Simulation summary

- Ti₂W₂C₃ (space group C2/m, no. 12): DFT-PBEsol minimum optical phonon frequency ω_min at the Γ point (imaginary modes negative) 140.9 cm^-1